Calculated properties

Within r2SCAN+U+rVV10, AgMnF5 (P-1) is found to have a formation energy per atom of -2.16 eV atom⁻¹.